{"formula": "hafnon (HfSiO4)", "case": "Fe(i), at the energy minimum of the migration path", "xc": "DFT-PBEsol", "remark": "the supercell may bias an open shell's anisotropy; not checked against measurements", "minimum principal component of the elastic dipole tensor for q = 0 (positive = expansive) [eV]": 7.4, "middle principal value of the elastic dipole tensor Pij at q = 0 (positive = expands the crystal) [eV]": 9.0, "highest principal component of the elastic dipole tensor, P_max (charge state 0, positive for expansion of the host) [eV]": 11.9}